Calculated properties

When GaFeN₈ (P1̄) is calculated with PBEsol (remark: doubtful: two programs disagree under PBEsol), the enthalpy of mixing ΔH_mix from the P1̄ end members FeN₄ and GaN₄ is 95.91 meV per atom.